Na10Fe2O7 [Cm] / r2SCAN / formation energy: -1.39 eV per atom
trigonal scandium iridium carbide (ScIr2C2) [P-3m1, #164] / r2SCAN / formation energy: -0.24 eV per atom
trigonal potassium magnesium aluminum telluride (KMg2AlTe4) [P3121, #152] / HSEsol / formation energy: -0.93 eV per atom
orthorhombic Mn3Sb2Te [Cmcm, #63] / r2SCAN / formation energy: -0.28 eV per atom